First-principles data

We ran Meep, on r²SCAN on La2PtO4 in I4/mmm and found that its image contrast of the mask's dense lines is 99.9 % and its mask's best-focus shift between two pitches is 9.1 nm.
When tetragonal AgZn₂AlS₄ in I4̄2m, No. 121 is calculated with HSE, the magnetic moment per atom is 0.00 μB per atom.
When tetragonal Ga₂PbTe in I4̄2d, No. 122 is calculated with r²SCAN+rVV10, the mean atomic volume is 30.9 Å³/atom.
We ran r²SCAN on orthorhombic GdNiC₂ in Amm2, No. 38 and found that its formation energy per atom is -0.39 eV/atom.
We ran Boltzmann equation in r²SCAN on AgCuZnSiTe4 in I-4 (temperature: 300) and found that its r2SCAN BTE lattice thermal conductivity at 300 K, averaged over x, y and z is 3.18 W/m-K, its smallest principal value of the lattice thermal conductivity tensor at 300 K from the Boltzmann transport equation with r²SCAN is 2.99 W/m-K, its κph anisotropy ratio (max/min, 300 K, r2SCAN-BTE) is 1.10 and its r2SCAN average phonon linewidth-to-frequency ratio at 300 K is 2.0 %.
When rhombohedral InSbTe₂ in R3m, No. 160 is calculated with r²SCAN (remark: without spin-orbit coupling), the calculated VBM–CBM gap is 0.18 eV.
When Ti2Ni-type Mg₂Pd is calculated with r²SCAN+rVV10, the formation energy per atom is -0.51 eV/atom.
We ran HSE06, on the structure from r²SCAN, of the electrons alone, at long wavelengths on monoclinic Sr₂ScF₇ in P2₁/c, No. 14 and found that its birefringence at the HSE06 level is 0.007 and its index of refraction calculated with HSE06 is 1.507.
When Dy4Te3S4 in C2/m is calculated with r²SCAN+D4 (remark: 4f levels left out), the calculated VBM–CBM gap is 1.68 eV.
We ran r²SCAN on hexagonal GdV₆Sn₆ in P6/mmm, No. 191 and found that its formation energy per atom is -0.28 eV/atom.
When the point defect Hᵢ in orthorhombic PdPt₄ in Immm, No. 71 is calculated with r²SCAN, the binding energy of an extra hydrogen atom to the host lattice is -0.25 eV, the volume change on inserting one H atom is 3.8 Å^3 and the total magnetic moment of the cell with one extra H atom relative to the pristine cell is -0.55 Bohr magnetons.
When AgZnGaS3 in Cm is calculated with HSE06 with spin-orbit coupling where it matters, at 300 K, the HSE06 density-of-states hole mass mdh is 2.27 m_e.
When trigonal MnAs₂O₆ in P3̄1m, No. 162 is calculated with Boltzmann equation in the hybrid HSE06 (remark: without scattering by spins), the κL anisotropy (max/min) at 300 K from the HSE06 phonon BTE is 2.92, the lowest directional lattice thermal conductivity at 300 K from the Boltzmann transport equation with HSE06 is 6.13 W/m-K and the directionally averaged HSE06 κL at 300 K is 13.99 W/m-K.
When rhombohedral GdCuO₂ in R3̄m, No. 166 is calculated with HSE, the maximum phonon frequency ω_max at Γ (HSE06, no NAC) is 665 cm⁻¹, the HSE06 IIR of the most intense line is 1284 km/mol per formula unit, the total IR intensity per unit volume (HSE06) is 32.42 km/mol per Å³, the HSE06 IR intensity ratio I_max/ΣI is 61 % and the HSE06 frequency of the most intense IR mode is 296 cm⁻¹.
We ran r²SCAN on Ca4Au5Ge3 in Cm and found that its width of the spectral range with hyperbolic behavior is 0.03 eV, its CIELAB chroma is 7, its perceptual lightness L* is 77, its a* (CIE 1976 L*a*b*) is -2, its b* value is 7 and its minimum plasma frequency over polarization directions is 1.56 eV.
When the (001) surface of LiCa2CuN2 in P42/mnm is calculated with r²SCAN, the surface energy σ is 1.34 J/m^2.
We ran r²SCAN on tetragonal PbLa₃O₂ in I4/mmm, No. 139 and found that its calculated VBM–CBM gap is 0.00 eV.
We ran r²SCAN+rVV10 on hexagonal KSnSb in P6₃mc, No. 186 and found that its κ_lat along the a axis at 300 K from the phonon Boltzmann equation in r2SCAN is 2.79 W/m-K, its lattice thermal conductivity along the b axis at 300 K (BTE, r2SCAN) is 2.79 W/m-K, its lattice contribution to the c-axis thermal conductivity at 300 K from Boltzmann transport theory at the r2SCAN level is 1.62 W/m-K, its Λ at κ_cum/κL = 0.5 (r2SCAN phonon BTE, 300 K) is 35.2 nm, its isotropic average of the lattice thermal conductivity tensor at 300 K without isotopic disorder (phonon Boltzmann equation, r2SCAN meta-GGA) is 2.42 W/m-K and its fractional four-phonon contribution to the inverse lifetime of heat-carrying phonons at 300 K from Boltzmann transport theory at the r2SCAN level is 16.9 %.
We ran perturbation theory (r²SCAN) on tetragonal Sc₂MoO₆ in P4₂/mnm, No. 136 and found that its high-frequency dielectric constant ε∞ used in the AMSET calculation is 5.7.
When ScTa3O9 in P21/m is calculated with r²SCAN, the κ_lat along the a axis at 300 K from the phonon Boltzmann equation in r2SCAN is 2.51 W/m-K, the lattice thermal conductivity along the b axis at 300 K (BTE, r2SCAN) is 5.09 W/m-K, the lattice contribution to the c-axis thermal conductivity at 300 K from Boltzmann transport theory at the r2SCAN level is 2.81 W/m-K, the Λ at κ_cum/κL = 0.5 (r2SCAN phonon BTE, 300 K) is 10.1 nm, the isotropic average of the lattice thermal conductivity tensor at 300 K without isotopic disorder (phonon Boltzmann equation, r2SCAN meta-GGA) is 3.47 W/m-K and the fractional four-phonon contribution to the inverse lifetime of heat-carrying phonons at 300 K from Boltzmann transport theory at the r2SCAN level is 14.0 %.
When monoclinic Sc₅Al₃ in C2/m, No. 12 is calculated with r²SCAN (remark: the magnetic order is undecided), the highest magnetic moment on any atom is 0.05 Bohr magnetons, the Js is 0.02 T, the spin polarization ratio at the Fermi energy (absolute value) is 4 % and the E(lowest non-FM order) − E(FM) is 0.0 meV per magnetic atom.
We ran PBEsol with the coupling to phonons on B2 YCd in Pm-3m and found that its electronic specific heat coefficient γ is 7.49 mJ/(mol K²).
We ran r²SCAN on cubic AlGe in F4̄3m, No. 216 and found that its mean atomic volume is 24.1 Å³/atom.
When the (110) surface of Sm3Mg4Ga4 in Immm is calculated with r²SCAN, the surface energy σ is 1.13 J/m^2.